First-principles data

Calculations on Si on the Al sublattice at the Σ5 (310)[001] symmetric tilt GB of θ-phase CuAl$_{2}$ (substitutional at the most compressed Al site, one solute per 0.91 nm²) with r²SCAN (remark: not checked against measurements) yield an energy change on moving the solute from a substitutional site in bulk CuAl$_{2}$ to the segregation site of -0.12 eV.